NaAcTe2, (11-20) film, about 9 Å thick ({110} on the underlying cubic axes) / MS0 / ionisation energy: 4.62 eV
(1 0 0)-oriented orthorhombic lutetium scandate surface (Pnma, #62), 8.4 Å film / TM / ionisation energy: 5.83 eV
rhombohedral InSbSeTe2 (R-3m, #166), ultrathin sheet, 2 layers / PBEsol+D3 / ionisation energy: 4.82 eV
(0001)-oriented trigonal Ba2NiF6 surface (P-3m1, #164), 9.0 Å film / r2SCAN+rVV10 / ionisation energy: 4.57 eV
(1 0 0)-oriented tetragonal Sr2ScO3F surface (P4/nmm, #129), 6.0 Å film / DFT (r2SCAN) / ionisation energy: 4.05 eV
trigonal Li2HfBr6 (P-31m, #162), ultrathin sheet, 1 layer / DFT (LDA) / ionisation energy: 7.45 eV
(11-20)-oriented rhombohedral Ga4AlP5 surface (R3m, #160), 7.7 Å film / DFT (r2SCAN) / ionisation energy: 5.70 eV
orthorhombic arsenic dioxide (Pnma, #62), ultrathin sheet, 2 layers / PBEsol+D3(BJ) / ionisation energy: 8.63 eV
(1 0 0)-oriented tetragonal Zn2SnGeAs4 surface (I-4, #82), 5.7 Å film / r2SCAN+D3(BJ) / ionisation energy: 5.11 eV
K2CdSiTe4, (100) slab, about 13 Å thick (on the ordered crystal's own axes) / HSE12s / ionisation energy: 5.83 eV
Hf3S3Se2Te, neutral S antisite on the Se site in a sheet, 36-atom cell / DFT (r2SCAN) / ionisation energy: 5.83 eV
KLi2Sb (Pmmn), (100) surface, 14.2 Å film / HISS+SOC / ionisation energy: 4.14 eV
(0 0 1)-oriented tetragonal Na4SnSe4 surface (P-421c, #114), 14.5 Å film / DFT-PBEsol / ionisation energy: 5.63 eV
(1 1 0)-oriented zinc-blende beryllium polonide surface, 12.3 Å film / DFT-PBEsol / ionisation energy: 4.71 eV
(11-20)-oriented rhombohedral K2Na2HgAs2 surface (R-3m, #166), 10.6 Å film / MS0 / ionisation energy: 3.25 eV
(1 1 0)-oriented orthorhombic In2GaAs3 surface (C2221, #20), 17.0 Å film / hybrid DFT (HSE06) / ionisation energy: 5.00 eV
(1 1 0)-oriented chalcopyrite MgSnSb2 surface, 6.9 Å film / DFT (LDA) / ionisation energy: 4.91 eV
(0 1 0)-oriented monoclinic In2GaP2Sb surface (Cm, #8), 6.3 Å film / r2SCAN+SOC / ionisation energy: 5.15 eV
(0 1 0)-oriented orthorhombic thallium triiodide surface (Pnma, #62), 12.4 Å film / DFT-PBEsol / ionisation energy: 5.94 eV
CsKS (P4/nmm), (100) surface, 10.1 Å film / DFT (LDA) / ionisation energy: 3.17 eV
(11-20)-oriented rhombohedral La2CoAlO6 surface (R-3, #148), 8.0 Å film / EV93 / ionisation energy: 4.53 eV
trigonal phosphorus (P-3m1, #164), ultrathin sheet, 1 layer / rev-vdW-DF2 / ionisation energy: 6.36 eV
(0 1 0)-oriented monoclinic Ba2GeO2Te2 surface (P21/m, #11), 9.6 Å film / hybrid DFT (HSE06) / ionisation energy: 5.34 eV
Pb7Se6Te (C2/m), (100) surface, 13.6 Å film / DFT (LDA) / ionisation energy: 4.78 eV
monoclinic MnPdO4 (C2/m, #12), ultrathin sheet, 1 layer / HISS (remark: not the ground state) / ionisation energy: 10.19 eV
CsBeBr3 (Cmc21), (010) surface, 7.1 Å film / TM / ionisation energy: 6.36 eV
KOsF6 (R-3), (11-20) surface, 7.5 Å film / hybrid DFT (HSE06) / ionisation energy: 9.21 eV
(0 0 1)-oriented monoclinic Pb2SO4F2 surface (C2/c, #15), 16.4 Å film / DFT (LDA) / ionisation energy: 5.79 eV
orthorhombic InPbClI2 (Cmcm, #63), ultrathin sheet, 3 layers / r2SCAN+rVV10 / ionisation energy: 5.58 eV
YBiO4 (C2/c), (010) surface, 16.6 Å film / DFT (r2SCAN) / ionisation energy: 7.34 eV
Mn2Ag2AsS6 (C2/m), (110) surface, 5.1 Å film / hybrid DFT (HSE06) (remark: not the ground state; doubtful) / ionisation energy: 5.80 eV
(1 0 0)-oriented tetragonal Na2AgAsS4 surface (I-4, #82), 7.0 Å film / DFT (r2SCAN) / ionisation energy: 6.08 eV